{"compound": "monoclinic PbSnS₂ (lead tin sulfide)", "space_group": "C2/m", "method": "r2SCAN+SOC", "remark": "doubtful: the gap is so narrow that the bands may be crossed or inverted", "theoretical E_gap [eV]": 0.12, "experimental value": "PbSnS2 (Pnma): optical gap = 1.05 eV"}
{"compound": "intermetallic LaPtPdIn", "system": "slab cut parallel to the (101̄0) plane, thickness of about 8 Å, with substitution of the outermost La by Lu", "method": "r2SCAN meta-GGA", "theoretical E_gap [eV]": 0.00}
{"compound": "tetragonal Cs₂AuH₅ (cesium gold hydride)", "space_group": "I4mm", "system": "(100) slab, 12.4 Å slab", "method": "HSE06 hybrid DFT", "theoretical E_gap [eV]": 2.41}
{"compound": "monoclinic CsRbHOCl(010)", "space_group": "Cm", "system": "8.6 Å slab", "method": "N12", "theoretical E_gap [eV]": 2.18}
{"compound": "tetragonal ScGeTe(100)", "space_group": "P4/nmm", "system": "17.2 Å slab", "method": "v2-sregTM", "theoretical E_gap [eV]": 0.00}
{"compound": "orthorhombic intermetallic NbRhPt₃(001)", "space_group": "Cmcm", "system": "5.8 Å slab", "method": "HSE06 hybrid DFT", "theoretical E_gap [eV]": 0.00}
{"compound": "orthorhombic intermetallic CaCu₂In(001)", "space_group": "Pmma", "system": "7.2 Å slab", "method": "DFT (PBEsol)", "theoretical E_gap [eV]": 0.00}
{"compound": "ZrTiSe2Te2", "space_group": "Pm", "method": "HSE06+D3(BJ)", "theoretical E_gap [eV]": 0.00}
{"compound": "trigonal EuAl₂Ge₂ (europium aluminum germanide)", "space_group": "P3̄m1", "system": "(112̄0) slab, 8.4 Å slab", "method": "DFT (PBEsol)", "theoretical E_gap [eV]": 0.00}
{"compound": "rhombohedral intermetallic MgCu₅", "space_group": "R32", "method": "r2SCAN meta-GGA", "theoretical E_gap [eV]": 0.00}
{"compound": "hexagonal Sc₂TeSe(112̄0)", "space_group": "P6̄m2", "system": "3.9 Å slab", "method": "HISS", "theoretical E_gap [eV]": 0.00}
{"compound": "trigonal intermetallic BaSrZn₂Sn₂(112̄0)", "space_group": "P3̄m1", "system": "9.2 Å slab", "method": "HSE06 hybrid DFT", "remark": "doubtful: the cells may differ in a second way, such as a distortion that only some of them made, so their differences needn't come from the stated change", "theoretical E_gap [eV]": 0.28}
{"compound": "GaO", "space_group": "Imm2", "method": "DFT (PBEsol)", "theoretical E_gap [eV]": 1.45}
{"compound": "tetragonal BaSrTi₂O₆ (barium strontium titanium oxide)", "space_group": "P4mm", "method": "HSE06 hybrid DFT", "theoretical E_gap [eV]": 3.25, "experimental value": "Ba0.5Sr0.5TiO3 (alloy, Pm-3m): optical gap = 3.96 eV (film)"}
{"compound": "intermetallic Ta₃Mo", "system": "slab cut parallel to the (100) plane, t_film ≈ 9 Å, surface ∥ parent {110}_cubic, outermost Mo → Cr", "method": "HISS", "theoretical E_gap [eV]": 0.00}
{"compound": "MnPdTe4", "space_group": "C2/m", "system": "(010) surface, 6.0 Å film", "method": "HSE06 hybrid DFT", "theoretical E_gap [eV]": 0.00}
{"compound": "tetragonal BaAg₂BSe₄(100)", "space_group": "I4̄2m", "system": "17.0 Å slab", "method": "HISS", "theoretical E_gap [eV]": 0.00}
{"compound": "rhombohedral MgAlInSnO₆", "space_group": "R3", "method": "DFT (PBEsol)", "theoretical E_gap [eV]": 2.57}
{"compound": "tetragonal intermetallic Pt₃Cu₄", "space_group": "I4/mmm", "method": "HSE06 hybrid DFT", "theoretical E_gap [eV]": 0.00}
{"compound": "Sn₃AsTe₂", "system": "slab cut parallel to the (110) plane, thickness t ≈ 12 Å (ordered-cell indices), Ti substitution at the outermost Sn sites", "method": "HSE06 hybrid DFT", "theoretical E_gap [eV]": 0.00}
{"compound": "tetragonal Hf₂PdGe₂ (hafnium palladium germanide)", "space_group": "P4/mbm", "system": "(100) slab, 9.8 Å slab", "method": "HSE06 hybrid DFT", "theoretical E_gap [eV]": 0.00}
{"compound": "monoclinic Sc₂InN₃ (scandium indium nitride)", "space_group": "C2/c", "system": "(010) slab, 14.4 Å slab", "method": "DFT (PBEsol)", "theoretical E_gap [eV]": 0.45}
{"compound": "tetragonal Rb₂AgBiCl₆ (rubidium silver bismuth chloride)", "space_group": "I4/m", "system": "(100) slab, 14.6 Å slab", "method": "r2SCAN+D3(BJ)-ATM", "theoretical E_gap [eV]": 2.36}
{"compound": "monoclinic RbCl₂F(010)", "space_group": "Cm", "system": "11.5 Å slab", "method": "HSE06 hybrid DFT", "theoretical E_gap [eV]": 4.35}